DFT results

formula  system  theory  remark  result
the aqueous cleavage of the Si-Cl bond of Si(OSiH3)2(OH)-Cl (a cluster model of SiO2 with leftover Cl) by HF  3 further explicit waters, etchant at 1 mol/L, associative path  PBE0-D3(BJ)/SMD//B3LYP-D4  this method missed its lab check  Gibbs free energy of activation ΔG‡ at 25 °C for the greatest climb from the reactants or any previously reached minimum 49.4 kJ mol⁻¹; log10 k (Eyring, per bond, k in s⁻¹, 25 °C, 1 M etchant) 4.1
cleavage of the Ge–H bond in the germanium cluster model GeH(GeH<sub>3</sub>)<sub>2</sub>–H by HF in aqueous solution  explicit solvation by 6 extra waters, 1 molar etchant, direct channel, not via an adduct  ωB97M-V/C-PCM//B3LYP-D4  this method missed its lab check; ωB97M-V's barriers for Ge and SiGe are far above those from measured etch rates  Gibbs free energy of activation ΔG‡ at 25 °C for the greatest climb from the reactants or any previously reached minimum 152.3 kJ mol⁻¹; log10 k (Eyring, per bond, k in s⁻¹, 25 °C, 1 M etchant) -13.9
Si-Si scission by HF<sub>2</sub>⁻(aq) (Si model cluster: Si(SiH<sub>3</sub>)<sub>2</sub>F-SiH<sub>3</sub>)  3 extra explicit H2O, [etchant] = 1 M, associative alternative to the lowest pathway found  DLPNO-CCSD(T)/CBS//B3LYP-D4 plus ωB97M-V/SMD solvation  this method missed its lab check; rough, as a constrained structure stands in for a saddle  Gibbs free energy of activation ΔG‡ at 25 °C for the greatest climb from the reactants or any previously reached minimum 89.4 kJ mol⁻¹
aqueous cleavage of the Si-F bond of Si(OSiH3)2(OH)-F (a cluster model of fluorinated SiO2) by OH⁻  3 added explicit waters, c(etchant) = 1 mol/L, along the associative path  r2SCAN-D4/SMD//B3LYP-D4  this method missed its lab check  Gibbs free energy of activation ΔG‡ at 25 °C for the greatest climb from the reactants or any previously reached minimum 57.0 kJ mol⁻¹; log10 k (Eyring, per bond, k in s⁻¹, 25 °C, 1 M etchant) 2.8
HF-assisted hydrolysis of the Si–N bond in the silicon nitride cluster model SiF<sub>3</sub>-NHSiH<sub>3</sub> in aqueous solution  3 extra explicit H2O, [etchant] = 1 M, associative alternative to the lowest pathway found  ωB97M-V/C-PCM//B3LYP-D4  this method missed its lab check; rough, as a constrained structure stands in for a saddle; ωB97M-V's Si-N barriers are far below those from measured etch rates  Gibbs free energy of activation ΔG‡ at 25 °C for the greatest climb from the reactants or any previously reached minimum 70.9 kJ mol⁻¹
Zn-O bond cleavage in Zn(OH)(H<sub>2</sub>O)<sub>2</sub>-OZn(OH)(H<sub>2</sub>O)<sub>2</sub> (a cluster model for In, Ga, Zn or Sn oxides such as IGZO or ITO) by aqueous HBr  3 additional explicit water molecules, 1 M preassociated etchant, incoming ligand binds to the metal first  PBE0-D3(BJ)/SMD//B3LYP-D4  this method missed its lab check; the metal has fewer neighbors than in many solids, so may react far more easily than its film; the metal may hold too few waters; ωB97M-V's barriers on metals are below measured ones; forms with a further bridge, which can be much lower, were left out  Gibbs free energy of activation ΔG‡ at 25 °C for the greatest climb from the reactants or any previously reached minimum 39.3 kJ mol⁻¹; base-10 logarithm of the per-bond Eyring rate in s⁻¹ at 25 °C and a pre-associated etchant concentration of 1 mol L⁻¹ 5.9
aqueous oxidation of the Si-H bond of Si(SiH3)(PH2)(OH)-H (a cluster model of silicon with phosphorus) by H2O2  multistep oxidation in 1 M etchant with 3 extra explicit solvent waters  PBE0-D3(BJ)/SMD//B3LYP-D4  this method missed its lab check  Gibbs free energy of activation ΔG‡ at 25 °C for the greatest climb from the reactants or any previously reached minimum 99.2 kJ mol⁻¹; log10 k (Eyring, per bond, k in s⁻¹, 25 °C, 1 M etchant) -4.6
the aqueous oxidation of the Si-Si bond of SiH(GeH3)(SiH3)-SiH3 (a cluster model of SiGe) by HO2⁻  3 further explicit waters, etchant at 1 mol/L, multistep oxidation  ωB97M-V/C-PCM//B3LYP-D4  this method missed its lab check  Gibbs free energy of activation ΔG‡ at 25 °C for the greatest climb from the reactants or any previously reached minimum 40.3 kJ mol⁻¹; log10 k (Eyring, per bond, k in s⁻¹, 25 °C, 1 M etchant) 5.7